Calculated properties

formula  space group  case  functional  quadrupole coupling eQVzz/h of ²⁵Mg [MHz]  net spin on the atom (in its Voronoi cell) [electrons]
MgO  Fm-3m  O monovacancy neighboring Ti replacing Mg (V_{O}–Ti_{Mg}), charge +1, spin 1/2, about C2v symmetry, nucleus: Mg with 5 O at 2.06 to 2.14 Å, 3.0 Å from the atom with the most spin, mean of 2 alike  r2SCAN on HSE06 geometries  1.47  -0.005